We ran r²SCAN+rVV10 on Mo8Rb2O25 [C2/m] and found that its crystallographic density Dx is 4.26 g/cm^3 and its E_coh per atom is 5.57 eV/atom.
We ran PBE on SnCu2BaSe4 [Ama2] and found that its crystallographic density Dx is 5.31 g/cm^3, its decomposition energy ΔEd (compound minus competing phases) is -6 meV atom⁻¹ and its E_coh per atom is 3.57 eV/atom. When it is measured, the density is 5.501 g/cm³ (orthorhombic, X-ray density).